DFT results

Crystal	Case	Method	Result
diamond cubic Si	substitutional Bi atom complexed with interstitial Si (Bi(Si)–Si(i)), charge +1, Cs symmetry, atom: the defect's Si, with 6 Si and 1 Bi as neighbours	r²SCAN	ω_E (stiffest axis, all other atoms clamped) 322 cm⁻¹; Einstein wavenumber along the intermediate principal axis (all other atoms fixed) 269 cm⁻¹; single-atom vibrational frequency in the softest direction with all other atoms frozen 243 cm⁻¹; Einstein wavenumber ν̃_E in the stiffest direction with the remaining atoms held fixed (supercell of 64 sites, one k-point) 330 cm⁻¹
4H-SiC	B atom occupying a Si lattice site (B(Si)), 4H polytype, charge -1, C3v symmetry, atom: the defect's B, with 4 C as neighbours	r²SCAN	ω_E (stiffest axis, all other atoms clamped) 620 cm⁻¹; Einstein wavenumber along the intermediate principal axis (all other atoms fixed) 617 cm⁻¹; single-atom vibrational frequency in the softest direction with all other atoms frozen 602 cm⁻¹
α-quartz SiO2	F atom occupying an O lattice site complexed with a P atom occupying a Si lattice site (F(O)–P(Si)), charge 0, C1 symmetry, atom: the defect's F, with 1 Si as neighbours	r²SCAN	ω_E (stiffest axis, all other atoms clamped) 729 cm⁻¹; Einstein wavenumber along the intermediate principal axis (all other atoms fixed) 238 cm⁻¹; single-atom vibrational frequency in the softest direction with all other atoms frozen 224 cm⁻¹